Simulation summary

optB86b-vdW+SOC predicts that a (010)-oriented Co2 Cr1 surface in Cmcm, No. 63 (6.4 Å thick film) has an electron work function of 5.28 eV.
DFT-HSE06 predicts that a thin (100)-oriented layer of Ag2 In1 Mg2 (~8 Å thick, indexed on the ordered crystal's axes, outermost Ag replaced by Hg) has an electron work function of 3.98 eV.